{"formula": "Mn2CoPtNi8", "sg": "P2/m", "case": "Al_Ni center (site 2 of 5), with 12.5% aluminum", "xc": "SOGGA11", "N(E) within ~0.4 eV of EF [states/eV per atom]": 1.335, "spin polarization P close to the Fermi level [%]": -1.40, "total spin magnetic moment of the cell [Bohr magnetons]": 9.918, "largest on-site spin moment [Bohr magnetons]": 2.950}